Calculated properties

r²SCAN run on FeNiAl2 (#225) finished: shear modulus = 106 GPa, Young's modulus = 257 GPa
r²SCAN run on Ti2In2N (#166) finished: density = 6.84 g/cm³, energy above competing phases = 35 meV/atom, cohesive energy = 4.72 eV/atom, states at Fermi level = 0.56 per eV per atom
r2SCAN+U+rVV10 run on LiV4OF15 (#38) finished: largest atomic moment = 0.76 μB, magnetisation = 0.00 T, lead of parallel spins over the best other order = -47 meV per magnetic atom
r2SCAN+U run on SrMn(CO3)2 (#4) finished: formation energy = -2.19 eV/atom
r²SCAN run on Zn2Co3IrS8 (R-3m) finished: magnetic moment = 0.00 μB/atom
r²SCAN run on Fe24AsSe3S20 (#35) finished: magnetic moment = 0.00 μB/atom
the RPA on formation and cohesion (on r2SCAN's orbitals) run on Ag3RuS8 (#1) finished: cohesive energy by the RPA = 3.05 eV per atom, formation energy by the RPA = 0.01 eV per atom
DD-RSH-CAM with spin-orbit coupling run on NbO2F (P42/m) finished: computed excess of the least direct gap over the band gap by DD-RSH-CAM = 0.03 eV
r2SCAN+rVV10 run on (0 0 1)-oriented Si4SO10 surface (#5) finished: surface energy = 0.09 J/m2
r2SCAN+U+rVV10 run on Li7CdMn6Se7Br7 (#143) finished: gain of a spin spiral over the lowest collinear order = 2.2 meV per magnetic atom, angle from collinear of the spiral's nearest spins that turn = 89 °
r²SCAN run on NaNi4O8 (Cmcm) finished: density = 4.16 g/cm³, energy above competing phases = 4 meV/atom, cohesive energy = 4.37 eV/atom
r2SCAN+DMFT at 600 K with a fixed double counting, paramagnetic run on NiCoSe4 (#62) finished: paramagnet's gap by DMFT = 0.0 eV, mass enhancement by DMFT = 1.30, electronic heat capacity coefficient γ by DMFT, per formula unit = 5.4 mJ/(mol K²), largest instantaneous local moment along one axis by DMFT = 1.30 μB, paramagnet's largest lasting local moment along one axis by DMFT = 0.17 μB
r2SCAN+U run on NiIn2GeO6 (#33) finished: computed band gap = 1.39 eV
r²SCAN run on (0 0 1)-oriented CrRu4Ga2Al surface (#139) finished: work function = 4.53 eV
r²SCAN run on PbAlF7 (P21) finished: magnetic moment = 0.00 μB/atom
r2SCAN+DMFT at 600 K with a fixed double counting run on Ni7Ge (#225) finished: magnetic ions' share of the states at the poorer edge of the gap by DMFT, taken as 0 if there is no gap or a wide band sets it = 0.00 %